Computed values

| Compound | Case | Functional | Remark | Result |
|---|---|---|---|---|
| amorphous In-Ga-Zn oxide (In:Ga:Zn = 4:1:1) | O atom (bonded to 3 In and 1 Zn; 3.38 Å from the defect) at interstitial H (charge -1; as H on metal; nearest metals Ga at 1.6 Å, In at 2.0 Å, In at 3.1 Å, In at 3.3 Å and In at 3.4 Å) | r²SCAN | such values missed their lab check; a learned potential made the glass; usually not the lowest form at this charge; includes a lasting rearrangement of the glass | ¹⁷O QCC (C_Q) -2.38 MHz; quadrupolar asymmetry 0.22 |
| Ni at the Σ9 (221)[1-10] symmetric tilt grain boundary in fcc Rh | substituting for Rh, 4.62 solute atoms per nm² | PBEsol + Landauer transport | the same calculation in r2SCAN missed its lab check on pure metals' clean boundaries; what a magnetic solute adds depends strongly on the functional; the functionals differ on the solute's moment; may not be converged; its magnetic state is unsure | impurity-induced excess boundary resistance (resistance × area) 0.057 fΩ m²; specific resistance 0.465 fΩ m²; mean electron reflectance 51.0 %; Landauer conductance per unit area 1.098 ×10¹⁵ S/m² |